strontium niobium oxide SrNb7O9 (P4/mmm, no. 123)
functional: r²SCAN
bulk modulus K: 216 GPa